DFT results

YTiSe (space group #129) by HSE06 => second-order elastic constant C13 40.58 GPa, second-order elastic constant C33 122.7 GPa, second-order elastic constant C44 47.13 GPa, maximum local spin moment 0.798 Bohr magnetons, Poisson's ratio from the Hill-averaged bulk and shear moduli 0.234
Cd4In6O12Te (space group #217) by r2SCAN => relative permittivity εr (electronic contribution, averaged over directions) 4.240, directionally averaged long-wavelength refractive index 2.059, linear birefringence (e-ray index minus o-ray index) 0.000
SnPbSi2CGe3 (space group #8) by LDA => atomic volume 21 A^3/atom
Ti3Mn2Pd (space group #123) by BLYP => atomic volume 15 A^3/atom
C40 CrSi2, under 5 GPa pressure by TASK => theoretical energy band gap 0.6 eV; vs lab value: CrSi2 (P6222) at ambient pressure: band gap = 0.34 eV (300 K, bulk sample)
TiMoGeC3 (space group #156), ε_biax = -0.8% in the (0001) plane by r2SCAN => electronic DOS in a window of about ±0.4 eV centered on the Fermi energy 0.168 states/eV per atom, strain energy 1.870 meV per atom, half-trace of the in-plane stress tensor (compression negative) -2.994 GPa
CrGa2Se4 (space group #164), same cell size and shape as CrGa2S4 by rVV10 => minimum optical phonon frequency ω_min at the Γ point (imaginary modes negative) 18.39 cm⁻¹
InBi (space group #129) by TM (remark: doubtful: it relaxed to a cell whose proportions differ from the given one's by over 8%) => formation enthalpy 0.0 eV/atom
CaHfGeO5 (space group #15), ε_biax = +1% in the (001) plane by PBEsol => relative permittivity εr (electronic contribution, averaged over directions) 3.835, directionally averaged long-wavelength refractive index 1.958
Rb3WO3F3 (space group #146), same cell size and shape as K3WO3F3 by r²SCAN+D3(BJ) (remark: without LO-TO splitting) => top zone-centre optical mode 952 cm⁻¹
SnPbGe2CSi3 (space group #6) by HSE06 (remark: doubtful: the cell and its end members may not have kept one structure) => ΔE_mix vs. Pm SnPbGe3Si3 and Pm SnPbC3Si3 104.1 meV per atom
TaPd (space group #129), ε_biax = -3% in the (001) plane by r²SCAN+rVV10 (remark: doubtful) => Fermi velocity averaged over the Fermi surface 4.868 10⁵ m/s
YPd (space group #63), ε_[010] = -1.2%, uniaxial by OFR2 => theoretical energy band gap 0.0 eV
Cd4MgZnSe5Te (space group #8), ε_biax = -1% in the (001) plane by r²SCAN0+SOC => atomic volume 28 A^3/atom
MgTlBi (space group #216) by WC => CBM effective mass 0.17 mₑ
Ni3Al (space group #225) by OFR2 => atomic volume 11 A^3/atom
LuIr4Au (space group F-43m) by PBEsol => Poisson's ratio from the Hill-averaged bulk and shear moduli 0.372, polycrystalline longitudinal elastic wave velocity vl 4.173 km/s, speed of sound (shear waves, polycrystal) 1.882 km/s, θD from elastic constants 248.0 K
TiNb2Ta2N5 (space group #156), same cell size and shape as TiNb2Mo2N5 by r2SCAN => 300 K lattice-scattering resistivity in the basal plane 30.18 μΩ-cm, phonon-limited resistivity along the c axis at 300 K 158.6 μΩ-cm, e-ph coupling constant 0.356, electron mean free path at 300 K 12.38 nm
Cu2ZnHfS4 (space group I-42m), +1.6% biaxial strain in the (001) plane, other dimensions held by r2SCAN (remark: without LO-TO splitting) => top zone-centre optical mode 363 cm⁻¹
ZrTiNiSi3 (space group #38) by LDA => formation enthalpy -0.6 eV/atom
TiMo3S4Te4 (space group #156) by r2SCAN => electronic DOS in a window of about ±0.4 eV centered on the Fermi energy 0.321 states/eV per atom
AgIn3P2Te2 (space group P-4m2) by PBEsol => formation enthalpy -0.2 eV/atom
KAgSiF6 (space group #149) by HISS => theoretical direct gap Eg,dir 6.371 eV
ZrPdZn2 (space group #44) by r²SCAN+D3(BJ) => electronic DOS in a window of about ±0.4 eV centered on the Fermi energy 0.401 states/eV per atom
zinc-blende ZnS, ε_biax = +0.5% in the (111) plane by r2SCAN => cell length a 5.399 Å, volumetric mass density 4.113 g/cm3, ⟨dNN⟩ 2.335 Å, distance from sulfur to the closest atom in its first coordination shell 2.335 Å, longest center-to-vertex distance in the S coordination polyhedron 2.339 Å, out-of-plane strain normal to (111) -0.337 %; vs lab value: unstrained ZnS (sphalerite, F-43m): density = 4.09 g/cm³; unstrained ZnS (β, F-43m): a = 5.409 Å (300 K)
Ga7N3SbAs3 (space group #146) by HSE06 => volumetric mass density 5.894 g/cm3, ⟨dNN⟩ 2.151 Å, cell length a 9.714 Å, lattice parameter c 9.067 Å, mean separation ⟨d⟩ between arsenic and its 4 closest neighbors 2.445 Å, mean separation ⟨d⟩ between antimony and its 4 closest neighbors 2.562 Å
Mg3ZnO4 (space group Pmmm), -3% uniaxial strain along [010], other dimensions held by HSE06+BSE => index of refraction n at a wavelength of 589 nm accounting for electron-hole attraction 1.893
AlGa3SnSb2Te (space group #8) by r²SCAN+rVV10 (remark: doubtful: it includes the strain energy of another functional's geometry) => formation enthalpy -0.2 eV/atom
SnTi2S6 (space group #12), same cell size and shape as SnTi2Se6 by rVV10 (remark: without LO-TO splitting) => top zone-centre optical mode 348 cm⁻¹
AgGa3As2Se2 (space group P-4m2) by PET-MAD-S 1.6 (machine-learned potential) => atomic volume 24 A^3/atom
Re3Si (space group Pm-3n) by PBEsol (remark: without LO-TO splitting) => top zone-centre optical mode 303 cm⁻¹
HfSn2S5Se (space group #8) by evGW0@PBEsol => theoretical energy band gap 1.4 eV